{"formula": "Sr3ScIrO6", "sg": "R-3c", "xc": "DFT-r2SCAN", "mean phonon frequency (Sr) [cm-1]": 147, "mean phonon frequency (Sc) [cm-1]": 297, "mean phonon frequency (Ir) [cm-1]": 187, "mean phonon frequency (O) [cm-1]": 401}
{"formula": "W-Mo compound WMo3", "sg": "Fm-3m", "xc": "DFT-r2SCAN", "mean linear thermal expansion at 300 K [ppm/K]": 4.8, "mean linear thermal expansion from 300 to 1000 K [ppm/K]": 5.1, "fully quasi harmonic thermal expansion at 300 K [ppm/K]": 5.0, "mean Gruneisen parameter at 300 K": 1.65, "thermal pressure at 300 K [MPa/K]": 4.1, "zero point swelling [% of volume]": 0.22}
{"formula": "holmium gold germanide (HoAuGe)", "sg": "P63mc", "case": "hole transport", "xc": "r2SCAN+SOC", "remark": "The undoped crystal's own electrons and holes change the coefficient by 10 μV/K or more up to 10²⁰ per cm³ at 300 K, up to 10²⁰ at 600 K and up to 10²⁰ at 900 K, and the second set's often at heavier doping and lower temperature too. Those values, of which some even have their sign reversed, hang on the overlap, and on giving electrons and holes the same relaxation time. r2SCAN can close a real gap. In the DFT code and without spin-orbit coupling, HSE06 gives these bands no gap", "highest power factor over relaxation time (300 K) [×10¹⁰ W/(m K² s)]": 1.8, "highest power factor over relaxation time (600 K) [×10¹⁰ W/(m K² s)]": 7.3, "highest power factor over relaxation time (900 K) [×10¹⁰ W/(m K² s)]": 15}
{"formula": "3R-molybdenum diselenide", "xc": "HSE06+SOC", "undoped conductivity over relaxation time (a, 900 K) [×10¹⁸ per Ω m s]": 0.0024, "undoped conductivity over relaxation time (c, 900 K) [×10¹⁸ per Ω m s]": 0.0019}
{"formula": "cesium aluminum chloride", "sg": "Pnma", "case": "hole transport", "xc": "r2SCAN+SOC", "remark": "The holes are so heavy that they may hop rather than move in bands, which the calculation assumes", "Seebeck coefficient at 300 K (doping 1e+18 per cm³) [μV/K]": 714, "Seebeck coefficient at 300 K (doping 1e+19 per cm³) [μV/K]": 515, "Seebeck coefficient at 300 K (doping 1e+20 per cm³) [μV/K]": 317, "Seebeck coefficient at 300 K (doping 1e+21 per cm³) [μV/K]": 120}
{"formula": "WMo3Se4S4", "sg": "P3m1", "xc": "r2SCAN+rVV10", "highest phonon frequency [cm-1]": 462, "mean phonon frequency [cm-1]": 245, "Debye temperature of the mean phonon frequency [K]": 469, "widest phonon gap [cm-1]": 0, "zero point energy [meV/atom]": 45.5, "isochoric specific heat at 298 K [J/(g K)]": 0.287}
{"formula": "TiRuRhGa", "sg": "F-43m", "case": "electrons", "xc": "r2SCAN+SOC", "remark": "The undoped crystal's own electrons and holes change the coefficient by 10 μV/K or more up to 10²¹ per cm³ at 300 K, up to 10²¹ at 600 K and up to 10²¹ at 900 K, and the second set's often at heavier doping and lower temperature too. Those values hang on the overlap, and on giving electrons and holes the same relaxation time. HSE06 gives these bands a gap of 0.09 eV", "Seebeck coefficient at 600 K (doping 1e+18 per cm³) [μV/K]": -25, "Seebeck coefficient at 600 K (doping 1e+19 per cm³) [μV/K]": -27, "Seebeck coefficient at 600 K (doping 1e+20 per cm³) [μV/K]": -44, "Seebeck coefficient at 600 K (doping 1e+21 per cm³) [μV/K]": -78}
{"formula": "SrZr3O4F6", "sg": "Fm-3m", "xc": "DFT-HSE06", "electronic permittivity": 3.28, "refractive index": 1.81, "birefringence": 0.000, "reflectance below the gap": 0.083, "electronic polarisability [Å³ per formula unit]": 16.8}